hexagonal V₄AuAlC₂ [No. 187], (11-20) surface, 5.8 Å film
functional: HSE06 hybrid DFT
mean density of states in a window of roughly ±0.2 eV centred on EF: 0.373 states/eV per atom

tetragonal CaPdAuAg [No. 119], (100) surface, 8.3 Å film
functional: DFT (PBEsol)
mean density of states in a window of roughly ±0.2 eV centred on EF: 0.399 states/eV per atom

orthorhombic Zr₂AlSi₂ [No. 71], (100) surface, 7.7 Å film
functional: DFT (PBEsol)
mean density of states in a window of roughly ±0.2 eV centred on EF: 0.565 states/eV per atom

cubic PdCu₂Al [No. 216], (110) surface, 8.3 Å film
functional: DFT (PBEsol)
remark: doubtful
mean density of states in a window of roughly ±0.2 eV centred on EF: 0.295 states/eV per atom

La2Pd6P [R-3m], (0001) surface, 17.0 Å film
functional: HSE06 hybrid DFT
mean density of states in a window of roughly ±0.2 eV centred on EF: 0.272 states/eV per atom

orthorhombic Ba₅ZnIn₂ [No. 55], (010) surface, 21.2 Å film
functional: r2SCAN meta-GGA
mean density of states in a window of roughly ±0.2 eV centred on EF: 0.739 states/eV per atom

V3GaC [Cmcm], (110) surface, 5.7 Å film
functional: DFT (PBEsol)
mean density of states in a window of roughly ±0.2 eV centred on EF: 0.912 states/eV per atom

orthorhombic Pt₄Pd₃ [No. 71], (010) surface, 3.9 Å film
functional: DFT-LDA
mean density of states in a window of roughly ±0.2 eV centred on EF: 1.896 states/eV per atom

NbWTe4 [Cm], sheet, 1 layer
functional: DFT-LDA
mean density of states in a window of roughly ±0.2 eV centred on EF: 0.725 states/eV per atom

SrAg2Bi2 [P4/nmm]
functional: r2SCAN meta-GGA
mean density of states in a window of roughly ±0.2 eV centred on EF: 0.261 states/eV per atom

Y2PtIn [P4/mmm], (110) surface, 12.5 Å film
functional: rMS-RPBEl
mean density of states in a window of roughly ±0.2 eV centred on EF: 0.715 states/eV per atom

orthorhombic BaCu₂P₄ [No. 70], (010) surface, 12.6 Å film
functional: HSE06 hybrid DFT
mean density of states in a window of roughly ±0.2 eV centred on EF: 0.045 states/eV per atom

Hf3TiP4, (11-20) film, about 7 Å thick, with Sb for the outermost P
functional: WC
mean density of states in a window of roughly ±0.2 eV centred on EF: 0.667 states/eV per atom

NbNiAl2 [P4/mmm], (110) surface, 8.0 Å film
functional: r2SCAN meta-GGA
mean density of states in a window of roughly ±0.2 eV centred on EF: 0.504 states/eV per atom

Rh2CoCu2Al5 [Amm2], (010) surface, 6.3 Å film
functional: DFT (PBEsol)
mean density of states in a window of roughly ±0.2 eV centred on EF: 0.431 states/eV per atom
highest spin moment of any atom: 0.000 μB
near-EF spin polarization: 1.10 %

tetragonal VPdAu [No. 107], (110) surface, 3.9 Å film
functional: r2SCAN meta-GGA
mean density of states in a window of roughly ±0.2 eV centred on EF: 0.817 states/eV per atom
near-EF spin polarization: 65.90 %

orthorhombic Ag₃SF₂ [No. 71], (010) surface, 7.3 Å film
functional: r2SCAN meta-GGA
mean density of states in a window of roughly ±0.2 eV centred on EF: 0.264 states/eV per atom

V2CrMn [Fm-3m]
functional: r2SCAN meta-GGA
mean density of states in a window of roughly ±0.2 eV centred on EF: 0.621 states/eV per atom
average vF: 4.685 10⁵ m/s

CoCu₄, (0001)-oriented film, about 10 Å thick ({111} on the underlying cubic axes), with Ru for the outermost Cu
functional: rVV10+SOC
mean density of states in a window of roughly ±0.2 eV centred on EF: 1.173 states/eV per atom
highest spin moment of any atom: 1.615 μB
maximum magnitude of the site-projected orbital moment: 0.065 μB

TaRu₅Si₄, (101)-oriented film, about 9 Å thick (on the ordered crystal's own axes)
functional: MS1
mean density of states in a window of roughly ±0.2 eV centred on EF: 0.451 states/eV per atom

YZnRhGe2 [I-4m2]
functional: AM05
mean density of states in a window of roughly ±0.2 eV centred on EF: 0.394 states/eV per atom

Ca2PtPd [Fm-3m]
functional: DFT-LDA
mean density of states in a window of roughly ±0.2 eV centred on EF: 0.246 states/eV per atom
average vF: 5.316 10⁵ m/s

hexagonal MgLaPd [No. 189], (10-10) surface, 19.8 Å film
functional: HSE06 hybrid DFT
mean density of states in a window of roughly ±0.2 eV centred on EF: 0.689 states/eV per atom

orthorhombic Pd₃Au₃Cu₂ [No. 71], (100) surface, 5.9 Å film
functional: HSE06 hybrid DFT
mean density of states in a window of roughly ±0.2 eV centred on EF: 0.246 states/eV per atom